With DFT (PBEsol), we obtain for RbPbIClBr (space group Pmmm, No. 47) a volume of 41.4 Å³ per atom.
Calculations on Al<sub>2</sub>PBi (space group R3m, No. 160) (-0.75% biaxial strain in the (11-20) plane) with AM05 yield a near-Fermi-level density of states (DOS, window half-width ≈ 0.2 eV) of 0.048 states/eV per atom.
With DFT (PBEsol), we obtain for B<sub>3</sub>PAs<sub>2</sub> (space group Imm2, No. 44) a calculated band gap of 1.01 eV.
Calculations on wurtzite cadmium monosulfide (space group P6<sub>3</sub>mc, No. 186) with DFT (PBE) (remark: doubtful) yield an ε(0) of 10.0. When it is measured, the static permittivity is 9.4 (low frequency).
With vdW-DF-cx, we obtain for Sn<sub>3</sub>C<sub>2</sub>Ge (space group Cm, No. 8) a near-Fermi-level density of states (DOS, window half-width ≈ 0.4 eV) of 0.150 states/eV per atom.
With PET-OMAD-S+D3(BJ) (machine-learned potential), we obtain for InGaPSb (space group P3m1) (at 3 GPa) a lowest ω<sub>opt</sub>(Γ) (< 0 if imaginary) of 33.65 1/cm.
With DFT (PBEsol), we obtain for 2H-aluminum monophosphide (-1% uniaxial strain along [1-100]) (remark: without LO-TO splitting) a highest phonon wavenumber at q = 0 (without LO–TO splitting) of 436 1/cm.
With DFT (r2SCAN), we obtain for Cd2ZnSe3 (space group I-4m2) (+2% biaxial strain in the (001) plane) a volume of 27.0 Å³ per atom.
With DFT (PBEsol), we obtain for cubic perovskite strontium tin oxide (at 10 GPa) (remark: doubtful) a hole conductivity effective mass (directional harmonic mean) of 0.955 m_0.
Calculations on NiAs-type manganese monoselenide (+1% biaxial strain in the (0001) plane) with DFT (r2SCAN) yield a calculated band gap of 1.10 eV. In the lab, unstrained MnSe (NaCl type, Fm-3m) shows a band gap of 2.5 eV.
With DFT (PBEsol), we obtain for BaPbSn<sub>2</sub>O<sub>6</sub> (space group Pmm2, No. 25) (remark: doubtful) a hole conductivity effective mass (directional harmonic mean) of 1.224 m_0.
With MACE-MPA-0 (machine-learned potential), we obtain for TiNb<sub>2</sub>N<sub>3</sub> (space group I4/mmm, No. 139) a modulus of rigidity (Hill average) of 111.8 GPa, a VRH-averaged elastic modulus E of 296.5 GPa, an elastic stiffness c11 of 418.1 GPa, an elastic stiffness c12 of 287.6 GPa, an elastic stiffness c13 of 162.7 GPa and an elastic stiffness c33 of 502.2 GPa.
Calculations on galena (lead monosulfide) (space group Fm-3m, No. 225) (+2.4% uniaxial strain along [001], other dimensions held) with DFT (r2SCAN) yield a ⟨d<sub>NN</sub>⟩ of 2.984 Å, a minimum first-shell distance around Pb of 2.984 Å and a distance from Pb to its farthest first-shell neighbor of 3.055 Å.
Calculations on LaBiGa<sub>2</sub>O<sub>6</sub> (space group P4/mmm, No. 123) with RPBE (remark: doubtful) yield an effective mass of electrons of 0.45 m_0.
Calculations on Sn<sub>2</sub>ZrNbO<sub>6</sub> (space group Pmm2, No. 25) with MACE-MPA-0 (machine-learned potential) yield a ΔH<sub>f</sub> of -2.28 eV/atom.
Calculations on Sr<sub>2</sub>TiMnO<sub>6</sub> (space group P4/mmm, No. 123) (P4/mmm order with 67% unlike pairs) with DFT-LDA (remark: doubtful) yield a near-Fermi-level density of states (DOS, window half-width ≈ 0.4 eV) of 0.100 states/eV per atom and a spin polarization P close to the Fermi level of 59.83 %.